First-principles data

* electron-impact fragmentation of AlCl3(C2H4) gas into the anion AlCl3⁻ and the cation C2H4⁺: B2GP-PLYP-D3(BJ)//ωB97X-D3(BJ) (remark: not checked against measurements) 0 K thermochemical threshold energy 9.50 eV
* gas-phase InCl3⁺ production via e⁻ + InCl3(PH3) → InCl3⁺ + PH3 + 2e⁻: r2SCAN-D4//ωB97X-D3(BJ) (remark: not checked against measurements) 0 K thermochemical threshold energy 11.49 eV
* gas-phase ion-pair formation e⁻ + SnH2(OMe)2 → SnH(OMe)2⁺ + H⁻ + e⁻: r2SCAN-D4//ωB97X-D3(BJ) (remark: not checked against measurements) 0 K thermochemical threshold energy 9.65 eV
* gas-phase negative ion formation via e⁻ + WF4Cl2 → WF3Cl2 + F⁻: B2GP-PLYP-D3(BJ)//ωB97X-D3(BJ) (remark: not checked against measurements) 0 K thermochemical threshold energy 1.07 eV
* gas-phase dissociative electron attachment e⁻ + PMe2(OSiMe3) → PMe2 + OSiMe3⁻: r2SCAN-D4//ωB97X-D3(BJ) (remark: not checked against measurements) 0 K thermochemical threshold energy 1.23 eV
* electron-induced loss of a singly charged oxygen cation from gas-phase Ni(O)H leaving neutral NiH and 2 free electrons: r2SCAN-D4//ωB97X-D3(BJ) (remark: not checked against measurements; a ground state's spin is unsure) 0 K thermochemical threshold energy 17.22 eV
* gas-phase dissociative ionization e⁻ + Ni(CO)2(PMe3) → Ni(CO)(PMe3) + CO⁺ + 2 e⁻: PBE0-D3(BJ)//ωB97X-D3(BJ) (remark: not checked against measurements) 0 K thermochemical threshold energy 15.56 eV
* gas-phase dissociative electron attachment e⁻ + Sb(vinyl)Cl2 → Sb(vinyl)Cl + Cl⁻: r2SCAN-D4//ωB97X-D3(BJ) (remark: not checked against measurements) 0 K thermochemical threshold energy -0.25 eV
* gas-phase dissociative electron attachment e⁻ + MeOCH2CH2OMe → CH3OCH2CH2⁻ (as loosely held pieces) + OCH3, parent molecule: 1,2-dimethoxyethane: CCSD(T)//ωB97X-D3(BJ) (remark: not checked against measurements) 0 K thermochemical threshold energy 2.50 eV
* gas-phase negative ion formation via e⁻ + CHFI → CHF + I⁻: CCSD(T)//ωB97X-D3(BJ) (remark: not checked against measurements) 0 K thermochemical threshold energy -0.93 eV
* gas-phase negative ion formation via e⁻ + TaHCl4 → TaCl4 + H⁻: r2SCAN-D4//ωB97X-D3(BJ) (remark: not checked against measurements) 0 K thermochemical threshold energy 1.81 eV
* gas-phase MnCl(CO)4⁺ production via e⁻ + MnCl(CO)5 → MnCl(CO)4⁺ + CO + 2e⁻: ωB97M-V//ωB97X-D3(BJ) (remark: not checked against measurements; far from the other functionals) 0 K thermochemical threshold energy 8.33 eV